HSE06 hybrid DFT run on Rb2NaNbO4 (I-42m) finished: calculated Eg (direct) = 4.934 eV, Hill shear modulus = 6.76 GPa, polycrystalline Young's modulus (Hill) = 18.97 GPa, elastic tensor component C11 = 35.79 GPa, elastic tensor component C12 = 24.31 GPa, elastic tensor component C13 = 27.95 GPa
DFT (PBEsol) run on LuAlSi₂O₇ (C2, No. 5) (remark: doubtful) finished: reciprocal of the direction-averaged inverse hole effective mass = 3.001 mₑ
r2SCAN meta-GGA run on PbHg4Se4Te (I-4m2) finished: density ρ = 7.391 g/cm^3, mean distance to the closest neighbouring atom = 2.733 Å, a-axis length = 4.508 Å, lattice constant c = 32.13 Å, mean bond length between the Pb site and its 4 nearest neighbours = 2.949 Å
DFT (PBEsol) run on In₃SbP₃As (Amm2, No. 38) finished: atomic volume = 25.1 A^3/atom